When AlIn₄As₂Sb₃ (#8) is calculated with CAM-B3LYP (remark: doubtful: it includes the strain energy of another functional's geometry), the ΔE_mix vs. Cm In₅As₂Sb₃ and Cm Al₅As₂Sb₃ is 10.88 meV atom⁻¹.